With r2SCAN + spin-orbit coupling, we obtain for Ba2B2O5 (P21/c, #14) a valence spin splitting of 0.00 meV, a valence spin splitting coefficient α of 0.00 eV Å, a conduction spin splitting of 0.00 meV and a conduction spin splitting coefficient α of 0.00 eV Å.
With r2SCAN + spin-orbit coupling, we obtain for Sr3CaPtO6 (R-3c, #167) a valence spin splitting of 0.00 meV, a valence spin splitting coefficient α of 0.00 eV Å, a conduction spin splitting of 0.00 meV and a conduction spin splitting coefficient α of 0.00 eV Å.